Formula & System & Functional & Remark & Free-surface segregation energy from a substitutional site in bulk TiSi2 (negative if bound) (antisite atom on the Ru fracture surface) [eV] \\
\hline
Ti substituting for Si at the coincidence interface of C54 TiSi2(001) with Ru(0001) & one antisite atom per 0.79 nm², matched at 1:3 surface cells, rotated by 29.9°, Ru strained by 2% and 1.4%, with a the shortest axis and c the longest & DFT (r2SCAN) & not checked against measurements; an idealized interface, with no sites tried inside the Ru; the conductor would break within itself first & -0.94 \\